Calculated properties

Crystal & Space group & experiment & Theory & Elastic stiffness c33 [GPa] & Elastic stiffness c44 [GPa] & Elastic stiffness c66 [GPa] \\
\hline
Cr2GaC & P63/mmc & - & RPBE & 288 & 110 & 109 \\
Mn$_{3}$Al$_{2}$Si$_{3}$O$_{12}$ & Ia$\bar{3}$d, cubic & C44 95.2 GPa (spessartite, garnet, single crystal, 298 K, 95 mol% spessartite) & LDA & 307 & 84.7 & 84.7 \\